DFT results

## the insertion of GeH(NH2) into H3Si-GeH3
CCSD(T) at the basis limit results
energy barrier of the insertion reaction: 67.82 kJ mol⁻¹
energy of reaction: -94.05 kJ mol⁻¹

## insertion of SiCl₂ into the H₃Si–GeH₃ bond
CCSD(T) (PySCF, basis: cc-pV(T+d)Z, threshold: 3e-05) results
energy barrier of the insertion reaction: 83.72 kJ mol⁻¹

## the insertion of SiH2 into H3Si-OSiH3
CCSD(T) at the basis limit results
energy barrier of the insertion reaction: -26.32 kJ mol⁻¹
energy of reaction: -215.96 kJ mol⁻¹

## reaction in which CF₂ inserts into the bond between H₃Si and chlorine
CCSD(T) (Psi4, basis: cc-pV(T+d)Z) results
energy barrier of the insertion reaction: 58.38 kJ mol⁻¹

## insertion of N(NH₂) into the H₃Si–SiH₂CH₃ bond
CCSD(T) at the basis limit results
energy barrier of the insertion reaction: 9.48 kJ mol⁻¹
energy of reaction: -303.20 kJ mol⁻¹

## the insertion of Ga(SiH3) into H3Si-SiH3
CCSD(T) at the basis limit results
energy barrier of the insertion reaction: 56.91 kJ mol⁻¹
energy of reaction: -98.79 kJ mol⁻¹
singlet-to-triplet excitation energy of the inserting species: 154.86 kJ mol⁻¹

## insertion of SiH(OH) into the H₃CH₂Si–SH bond
CCSD(T) at the basis limit results
energy barrier of the insertion reaction: 11.42 kJ mol⁻¹
energy of reaction: -180.64 kJ mol⁻¹

## the insertion of SnHF into H3Si-AsH2
ωB97M-V (PySCF) results
energy barrier of the insertion reaction: 89.03 kJ mol⁻¹

## insertion of AlH into the H₃C–SiH₃ bond
CCSD(T) at the basis limit results
energy barrier of the insertion reaction: 127.79 kJ mol⁻¹
energy of reaction: -114.70 kJ mol⁻¹
singlet-to-triplet excitation energy of the inserting species: 186.93 kJ mol⁻¹

## the insertion of SiH(OH) into H3Si-SiH3
CCSD(T) at the basis limit results
energy barrier of the insertion reaction: 36.83 kJ mol⁻¹
energy of reaction: -165.06 kJ mol⁻¹
singlet-to-triplet excitation energy of the inserting species: 169.08 kJ mol⁻¹

## insertion of GeH(NH₂) into the H₃Si–SiH₃ bond
r2SCAN (Psi4) results
energy barrier of the insertion reaction: 52.07 kJ mol⁻¹

## insertion of GeH₂ into the H₃C–SiH₃ bond
MP2 (PySCF) results
energy barrier of the insertion reaction: 66.17 kJ mol⁻¹

## the insertion of BF into H3Ge-OSiH3
r2SCAN (PySCF) results
energy barrier of the insertion reaction: 3.63 kJ mol⁻¹

## the insertion of AlI into H3CH2Si-OH
CCSD(T) at the basis limit results
energy barrier of the insertion reaction: 47.55 kJ mol⁻¹
energy of reaction: -110.87 kJ mol⁻¹

## insertion of CF₂ into the H₃CH₂Si–NH₂ bond
CCSD(T) at the basis limit results
energy barrier of the insertion reaction: 9.27 kJ mol⁻¹
energy of reaction: -162.35 kJ mol⁻¹